| compound | space group | theory | result |
|---|---|---|---|
| ZnAuF5 | P-1 | r2SCAN | C44 36.0 GPa; C55 21.6 GPa; C66 18.1 GPa; C14 10.5 GPa; C15 -2.9 GPa; C16 -1.4 GPa |
| Li2AgPbCl6 | C2/c | r²SCAN+rVV10 | energy above the hull (EAH) 43 meV/atom; cohesive energy 3.16 eV atom⁻¹; crystallographic density Dx 3.90 g cm⁻³; energy of formation including the spin-orbit interaction -1.386 eV atom⁻¹ |
| NdSm3Cu2O8 | P4mm | r2SCAN | cell volume per atom 13 Å^3/atom |
| Fr2CeCuCl6 | Fm-3m | r²SCAN+U | 300 K effective density of valence-band states NV 1.6e+21 per cm³; separation of the two highest valence bands in the VBM spin channel 0.00 eV; ΔE to VB top of opposite spin 0.00 eV |
| Hf4BiAs2P | P-6m2 | r2SCAN | shear elastic modulus 68.9 GPa; Young's modulus of elasticity 175 GPa; ν 0.27; crystallographic density Dx 11.1 g cm⁻³; K 127 GPa; universal anisotropic index 0.88 |
| BaRhSb | P21/c | r²SCAN+rVV10 | bare Drude plasma energy 1.60 eV; unscreened plasma energy (minimum over polarisation directions) 1.38 eV; lowest-energy plasmon 11.59 eV; solar absorptance at zero transmittance 53 %; luminous transmittance T_lum for a 10 nm thin film 35 %; hyperbolic window width 0.00 eV |
| Y2ScMg | P4/mmm | r2SCAN | saturation magnetization 0.12 T; spin polarization P at the Fermi energy 24 % |
| Rb2PbCd2Te4 | C2/m | r²SCAN+rVV10 | cell volume per atom 36 Å^3/atom |
| Sr2UNpS6 | P21/c | r²SCAN+rVV10 | 300 K effective density of valence-band states NV 9.6e+20 per cm³; separation of the two highest valence bands in the VBM spin channel 0.00 eV; ΔE to VB top of opposite spin 1.47 eV |
| MgAgAs | Pnma | r2SCAN | reflectivity at 450 nm 52 %; reflectivity at 550 nm 46 %; reflectivity at 633 nm 45 %; reflectivity at 650 nm 45 % |
| La2WO6 | Pbca | r²SCAN shifted to the HSE06 gap | direct absorption onset at α = 1 μm⁻¹ 4.57 eV; calculated optical absorption onset relative to Eg 0.18 eV; direct absorption onset at α = 10 μm⁻¹ 5.11 eV; absorption coefficient at 589 nm from direct transitions 0.00 per μm; ideal PCE at 0.5 μm absorber thickness (direct transitions only) 0.0 % |
| Na2AgCrCl6 | P21/c | r²SCAN+U | magnetization M 0.3 μB per atom |
| Sr2Sc2Bi2P | I4/mmm | r²SCAN+rVV10 | reflectivity at 450 nm 45 %; reflectivity at 550 nm 37 %; reflectivity at 633 nm 39 %; reflectivity at 650 nm 38 % |
| PmAsO4 | I41/amd | r2SCAN | As–O nearest-neighbor distance 1.69 Å; Pm–O nearest-neighbor distance 2.39 Å |
| LuPtAs | P63/mmc | r2SCAN | cell volume per atom 19 Å^3/atom |
| C14H12FNO2 | Pc | r²SCAN+rVV10 | E(VB) − E(VB−1) 0.00 eV |
| PbCuO2Cl | Cmcm | r²SCAN+U | energy above the hull (EAH) 65 meV/atom; crystallographic density Dx 6.30 g cm⁻³; energy of formation including the spin-orbit interaction -0.946 eV atom⁻¹ |
| C17H14O2 | Cc | r²SCAN+rVV10 shifted to the HSE06 gap | 589 nm refractive index for polarization 7° off the c-axis 1.63; refractive index for 589 nm light polarised parallel to the b-axis 2.04; index of refraction at 589 nm approximately perpendicular to the bc-plane 2.79 |
| RuZn | P4/nmm | r2SCAN | volume-normalised absorption cross-section of a small spherical particle in water over 400–700 nm 5.8 μm²/μm³; volume-normalised absorption cross-section of a small spherical particle in water over 700–1350 nm 1.9 μm²/μm³ |
| NaBaB9O15 | R3c | r2SCAN | main component Vzz of the EFG tensor at Na 0.66 ×10²¹ V/m²; EFG asymmetry parameter η at the Na site 0.00; abs(CQ) for Na 1.66 MHz; Na NQR frequency ν_NQR (highest line) 0.829 MHz; main component Vzz of the EFG tensor at Ba 14.5 ×10²¹ V/m²; EFG asymmetry parameter η at the Ba site 0.00 |
| MnRuO4 | I41md | r²SCAN+U | mean atoms-in-molecules (AIM) charge on Mn 2.01 e; mean atoms-in-molecules (AIM) charge on Ru 1.99 e; mean atoms-in-molecules (AIM) charge on O -1.00 e |
| Na2Er2HfS6 | C2/m | r2SCAN | E_form -2.1 eV atom⁻¹ |
| Nb5Ga3 | I4/mcm | r2SCAN | bulk modulus B 176 GPa |
| Pd6GaGe | P4/mmm | r2SCAN | Pd 4d projected DOS at the Fermi level (states/eV per Pd atom) 0.76; Ga 4s projected DOS at the Fermi level (states/eV per Ga atom) 0.23; Ga 4p projected DOS at the Fermi level (states/eV per Ga atom) 0.17; Ge 4s projected DOS at the Fermi level (states/eV per Ge atom) 0.067; Ge 4p projected DOS at the Fermi level (states/eV per Ge atom) 0.26 |